DFT results

Q: What does r²SCAN give for Sc2Zr2Si3GeAs4 in Fmm2?
A: The density of states within about 0.4 eV of the Fermi level is 0.494 states/eV per atom and the highest zone-centre vibration of the computed cell is 293.0 cm⁻¹.

Q: What does r²SCAN give for BaPdZnSi (barium palladium zinc silicide) in R3m?
A: The density of states within about 0.4 eV of the Fermi level is 0.515 states/eV per atom and the highest zone-centre vibration of the computed cell is 313.0 cm⁻¹.

Task: estimate the r²SCAN result for L12 TaCo$_3$ in Pm$\bar{3}$m.
Answer: density of states within about 0.4 eV of the Fermi level 0.811 states/eV per atom

Q: What does GGA-PBEsol give for In$_4$Ni$_4$BiSb$_3$ (indium nickel bismuth antimonide) in P$\bar{4}$3m?
A: The density of states within about 0.4 eV of the Fermi level is 0.428 states/eV per atom.

Task: estimate the r2SCAN+rVV10 result for TiMo3S2Se6 in P3m1 (-4.5% biaxial strain in the (0001) plane, other dimensions held).
Answer: density of states within about 0.4 eV of the Fermi level 0.183 states/eV per atom

Task: estimate the GGA-PBEsol result for TiMo$_3$Si$_2$ (titanium molybdenum silicide) in Fmm2.
Answer: density of states within about 0.4 eV of the Fermi level 0.811 states/eV per atom, shear modulus (Hill average) 116.5 GPa, Young's modulus (Hill average) 298.8 GPa, highest zone-centre vibration of the computed cell 473.8 cm⁻¹, energy of mixing from Ti2Si and Mo2Si in the I4/mcm structure -35.45 meV/atom and Poisson's ratio (Hill average) 0.282

Q: What does HSE give for intermetallic IrPb in P6$_3$/mmc?
A: The density of states within about 0.4 eV of the Fermi level is 0.357 states/eV per atom.

Q: What does DFT-LDA give for C15 NbCr2 in Fd-3m?
A: The density of states within about 0.4 eV of the Fermi level is 1.139 states/eV per atom.

Experimentally, MnO (Fm-3m) has an ordered moment of 5 μB (for Mn, neutron diffraction).
Q: What does r2SCAN+rVV10 give for zinc-blende MnO?
A: The density of states within about 0.4 eV of the Fermi level is 0.112 states/eV per atom, the spin polarisation near the Fermi level is 99.56 % and the largest spin moment on one atom is 4.237 μB.

Q: What does GGA-PBEsol give for intermetallic ZrTiAu$_2$Al$_2$ in C2/m?
A: The density of states within about 0.4 eV of the Fermi level is 0.776 states/eV per atom and the highest zone-centre vibration of the computed cell is 337.9 cm⁻¹.

Task: estimate the r2SCAN+SOC result for intermetallic Pt$_6$SnPb$_5$ in R32 (-0.75% biaxial strain in the (0001) plane).
Answer: density of states within about 0.4 eV of the Fermi level 0.430 states/eV per atom, energy relative to the unstrained cell 1.602 meV/atom and mean in-plane stress, positive in tension -1.539 GPa

Task: estimate the DFT-LDA result for Si$_2$GeC in Cm.
Answer: density of states within about 0.4 eV of the Fermi level 0.073 states/eV per atom

Q: What does GGA-PBEsol give for intermetallic Ta$_2$Co in I4/mcm?
A: The density of states within about 0.4 eV of the Fermi level is 0.913 states/eV per atom.

Task: estimate the r2SCAN+rVV10 result for V$_2$MoTe$_6$ (vanadium molybdenum telluride) in C2/m.
Answer: density of states within about 0.4 eV of the Fermi level 0.459 states/eV per atom

Q: What does r²SCAN give for CsCl-type NiMn?
A: The density of states within about 0.4 eV of the Fermi level is 0.496 states/eV per atom, the spin polarisation near the Fermi level is -37.56 % and the largest spin moment on one atom is 3.865 μB.

Task: estimate the MS2 result for TaHf$_2$AlB$_8$ (tantalum hafnium aluminum boride) in P6/mmm (on the lattice of TaNb2AlB8).
Answer: density of states within about 0.4 eV of the Fermi level 0.173 states/eV per atom